Simulation summary

amorphous InGaZnO4 quenched at 270 K/ps, In atom (bonded to 6 O; 3.49 Å from the defect) at an O vacancy holding one H (charge +1; as H on metal; the missing O was bonded to 2 In and 1 Ga; nearest metals Ga at 1.9 Å, In at 2.1 Å, In at 2.5 Å, Ga at 3.5 Å and In at 3.5 Å) by HSE06 on r²SCAN geometries (remark: such values missed their lab check, which had only other elements; a learned potential made the glass) → ¹¹⁵In quadrupole coupling C_Q (eQV_zz/h) -221 MHz
amorphous In-Ga-Zn oxide (In:Ga:Zn = 4:2:3), In atom (bonded to 5 O and 1 H; to 5 O without the defect; 2.26 Å from the defect) at an O vacancy holding two H (charge 0; as two H on metals; the missing O was bonded to 4 In; nearest metals In at 2.1 Å, In at 2.2 Å, In at 2.6 Å, In at 2.6 Å and In at 3.3 Å) by r2SCAN meta-GGA (remark: such values missed their lab check, which had only other elements; a learned potential made the glass) → ¹¹⁵In quadrupole coupling C_Q (eQV_zz/h) -363 MHz, electric-field-gradient (EFG) asymmetry η 0.68
amorphous indium gallium zinc oxide with an atomic ratio of In:Ga:Zn = 3:1:2, In atom (bonded to 6 O; 3.03 Å from the defect) at interstitial H (charge +1; as a hydroxyl; nearest metals Zn at 2.2 Å, Ga at 2.5 Å, Ga at 2.8 Å, Zn at 2.8 Å and In at 3.0 Å) by r2SCAN meta-GGA (remark: such values missed their lab check, which had only other elements; a learned potential made the glass) → ¹¹⁵In quadrupole coupling C_Q (eQV_zz/h) -287 MHz, electric-field-gradient (EFG) asymmetry η 0.87
amorphous In-Ga-Zn oxide (In:Ga:Zn = 2:1:3), In atom (bonded to 6 O; 2.49 Å from the defect) at interstitial H (charge -1; as a hydroxyl; nearest metals Zn at 2.3 Å, Zn at 2.4 Å, Zn at 2.5 Å, In at 2.5 Å and Zn at 2.7 Å) by r2SCAN meta-GGA (remark: such values missed their lab check, which had only other elements; a learned potential made the glass; it may ionize in a larger cell; metals trap two of the electrons, and in HSE06 such forms are almost never as stable as charge +1; includes a lasting rearrangement of the glass) → ¹¹⁵In quadrupole coupling C_Q (eQV_zz/h) -154 MHz, electric-field-gradient (EFG) asymmetry η 0.34
amorphous indium gallium zinc oxide with an atomic ratio of In:Ga:Zn = 3:1:1, In atom (bonded to 6 O; to 5 O without the defect; 2.61 Å from the defect) at interstitial H (charge +1; as a hydroxyl; nearest metals In at 2.6 Å, In at 2.6 Å, In at 3.0 Å, Ga at 3.2 Å and In at 3.8 Å) by HSE06 on r²SCAN geometries (remark: such values missed their lab check, which had only other elements; a learned potential made the glass; the sign means little, as η is near 1) → ¹¹⁵In quadrupole coupling C_Q (eQV_zz/h) 305 MHz
In-Ga-O in the amorphous phase (In:Ga at. ratio 3:1), In atom (bonded to 6 O at 2.09 to 2.39 Å) (the higher in coupling of 2 such), pristine structure from quench run 2 by r2SCAN meta-GGA (remark: such values missed their lab check, which had only other elements; a learned potential made the glass) → ¹¹⁵In quadrupole coupling C_Q (eQV_zz/h) 166 MHz, electric-field-gradient (EFG) asymmetry η 0.18
amorphous indium gallium zinc oxide with an atomic ratio of In:Ga:Zn = 2:2:1, In atom (bonded to 5 O at 2.04 to 2.15 Å), pristine structure from quench run 8 by LAK on r²SCAN geometries (remark: such values missed their lab check, which had only other elements; a learned potential made the glass) → ¹¹⁵In quadrupole coupling C_Q (eQV_zz/h) 145 MHz
amorphous In-Zn oxide (In:Zn = 1:1), In atom (bonded to 5 O at 2.03 to 2.28 Å), defect-free, quenched sample 1 by r²SCAN with semicore states (remark: such values missed their lab check, which had only other elements; a learned potential made the glass; the sign means little, as η is near 1) → ¹¹⁵In quadrupole coupling C_Q (eQV_zz/h) 274 MHz
glassy In2O3, In atom (bonded to 5 O at 2.05 to 2.27 Å), pristine structure from quench run 3 by HSE06 on r²SCAN geometries (remark: such values missed their lab check, which had only other elements; a learned potential made the glass) → ¹¹⁵In quadrupole coupling C_Q (eQV_zz/h) -249 MHz
amorphous In-Ga-Zn oxide (In:Ga:Zn = 5:1:3), In atom (bonded to 5 O at 2.06 to 2.28 Å), defect-free, quenched sample 3 by HSE06 on r²SCAN geometries (remark: such values missed their lab check, which had only other elements; a learned potential made the glass) → ¹¹⁵In quadrupole coupling C_Q (eQV_zz/h) -223 MHz
In-Ga-O in the amorphous phase (In:Ga at. ratio 1:1), In atom (bonded to 6 O at 2.14 to 2.23 Å), pristine structure from quench run 3 by LAK on r²SCAN geometries (remark: such values missed their lab check, which had only other elements; a learned potential made the glass; the sign means little, as η is near 1) → ¹¹⁵In quadrupole coupling C_Q (eQV_zz/h) -101 MHz
amorphous In-Ga-Zn oxide (In:Ga:Zn = 10:1:1), In atom (bonded to 6 O; 3.31 Å from the defect) at an O vacancy holding one H (charge -1; as H on metal; the missing O was bonded to 3 In; nearest metals In at 2.1 Å, In at 2.2 Å, In at 2.4 Å, Ga at 2.9 Å and In at 3.5 Å) by HSE06 on r²SCAN geometries (remark: such values missed their lab check, which had only other elements; a learned potential made the glass; it may ionize in a larger cell; metals trap two of the electrons, and in HSE06 such forms are almost never as stable as charge +1; includes a lasting rearrangement of the glass) → ¹¹⁵In quadrupole coupling C_Q (eQV_zz/h) -80 MHz